Simulation summary

Zn3SeS2 (Cc) was studied in r²SCAN, where its Fröhlich coupling α of the electrons equals 0.48, its binding of the electrons' large polaron equals 18.5 meV, its mass of the electrons' large polaron equals 0.186 mₑ, its Fröhlich coupling α of the holes equals 1.00, its binding of the holes' large polaron equals 38.6 meV and its electronic permittivity behind the polarons equals 5.76.
Within r²SCAN, ordered CdGe$_{0.5}$Si$_{0.5}$N$_{2}$ (I$\bar{4}$) is found to have a Fröhlich coupling α of the electrons of 0.59, a binding of the electrons' large polaron of 43.1 meV, a mass of the electrons' large polaron of 0.255 mₑ, a Fröhlich coupling α of the holes of 1.34, a binding of the holes' large polaron of 98.8 meV and a mass of the holes' large polaron of 1.489 mₑ.
Within r²SCAN, C2N2 (Pbca) is found to have a Fröhlich coupling α of the electrons of 3.10, a binding of the electrons' large polaron of 99.7 meV, a mass of the electrons' large polaron of 5.848 mₑ, a Fröhlich coupling α of the holes of 3.69, a binding of the holes' large polaron of 119.9 meV and a mass of the holes' large polaron of 10.414 mₑ.
calcite-type BInO$_{3}$ (R$\bar{3}$c) was studied in r2SCAN+rVV10, where its Fröhlich coupling α of the electrons equals 1.98, its binding of the electrons' large polaron equals 125.8 meV, its mass of the electrons' large polaron equals 0.653 mₑ, its Fröhlich coupling α of the holes equals 4.49, its binding of the holes' large polaron equals 295.3 meV and its static permittivity behind the polarons equals 9.5.
Bi$_{2}$BrO$_{4}$Y (P4/mmm) was studied in r²SCAN, where its Fröhlich coupling α of the electrons equals 1.41, its binding of the electrons' large polaron equals 62.7 meV, its mass of the electrons' large polaron equals 0.344 mₑ, its Fröhlich coupling α of the holes equals 2.77, its binding of the holes' large polaron equals 128.0 meV and its electronic permittivity behind the polarons equals 5.35.
Within r2SCAN+U, O$_{4}$WZn (P2/c) is found to have a Fröhlich coupling α of the electrons of 2.74, a binding of the electrons' large polaron of 192.3 meV, a mass of the electrons' large polaron of 2.703 mₑ, an electronic permittivity behind the polarons of 4.84, a static permittivity behind the polarons of 17.8 and a mean energy of the longitudinal polar phonons of 67 meV.